Calculated properties

Within DD-PBE0 on HSE06 geometries, the N_i defect in beta-Ga2O3 [C2/m, monoclinic] (charge +1, spin 1, about Cs symmetry, nucleus: Ga with 4 O at 1.79 to 2.01 Å, 2.69 Å from the atom with the most spin) (remark: the isotropic part lacks core polarization) is found to have a ⁶⁹Ga isotropic hyperfine coupling of 25.4 MHz and a b(⁶⁹Ga) (axial hf term, A∥ = a + 2b) of 5.26 MHz.
Within PBEsol on HSE06 geometries, the (F_N + v_Ga) complex in hexagonal GaN (charge +2, spin 3/2, about Cs symmetry, nucleus: Ga with 4 N at 1.93 to 1.94 Å, 1.93 Å from the atom with the most spin, mean of 2 alike, the higher in isotropic coupling's size of 2 such) (remark: a state with opposed spins is lower; the ground state is unsure; the isotropic part lacks core polarization) is found to have a ⁶⁹Ga isotropic hyperfine coupling of -31.3 MHz and a b(⁶⁹Ga) (axial hf term, A∥ = a + 2b) of -0.67 MHz.
Within r2SCAN on HSE06 geometries, Zn on Ga's site in InGaZnO4 [P2/m] (Ga and Zn ordered in rows, charge +1, spin 1, about Cs symmetry, nucleus: Ga with 5 O at 1.85 to 2.15 Å, 1.93 Å from the atom with the most spin, mean of 2 alike) (remark: a mean over unlike nuclei or directions; the isotropic part lacks core polarization; in a test radical the isotropic part was over 25% off the all-electron value) is found to have a ⁶⁹Ga isotropic hyperfine coupling of -16.8 MHz and a b(⁶⁹Ga) (axial hf term, A∥ = a + 2b) of -0.29 MHz.